Computed values

1. cadmium(II) bromide (I4̄2d): QSGW computed band gap 5.58 eV; vs measured: CdBr2 (R-3m): band gap = 4.47 eV
2. montroydite (mercury(II) oxide): LDA computed band gap 1.05 eV; vs measured: band gap = 1.9 eV (montroydite)
3. Sn₃SeTe₂ (P3̄m1), keeping the Ge₃SeTe₂ lattice: HSE06 computed band gap 0.00 eV
4. Na2Li2MgZnTe4 (Cm), +3.6% uniaxial strain along [010]: HSE06 computed band gap 1.86 eV
5. Ba₅N₂SeS (Cm), keeping the Sr₅N₂SeS lattice: HSE06 computed band gap 1.45 eV
6. cobalt distannide (Fddd): PBEsol computed band gap 0.00 eV
7. Rh₄Co₄W (Cm), biaxially strained by -1% in the (100) plane: r2SCAN computed band gap 0.00 eV
8. Pb₆S₅Se (C2/m), +1.6% strain applied along the [100] axis: HSE06 computed band gap 0.75 eV